Computed values

Q: What does RPBE on rescaled rev-vdW-DF2 geometries give for Cl substituting for one Ru atom at a depth of 2.1 Å in Al/Ru-terminated RuAl(110) (remark: the same calculation in rev-vdW-DF2 missed its lab check on pure metals)?
A: The reaction energy for substituting Cl for Ru, consuming HCl(g) and yielding ½ H2(g) and Ru(s) is 3.66 eV and the segregation energy relative to the equivalent site 4.2 Å below the surface (negative if this site is favored) is -0.19 eV.

Q: What does r2SCAN+rVV10 give for the 180° domain boundary on (31-40) in wurtzite SiC (IDB* inversion domain boundary, kinks every 3½ unit cells, wall step by motion of these kinks, biaxial strain of -4% normal to the c axis) (remark: not checked against measurements)?
A: The domain wall energy is 633.8 mJ/m², the domain-wall sideways-motion barrier per unit area (entire wall advancing one step) is 353.8 mJ/m², the critical electric field for barrier-free rigid-wall translation at 0 K is 41 MV/cm and the polarisation difference between the two domains separated by the wall is 420.6 μC cm⁻².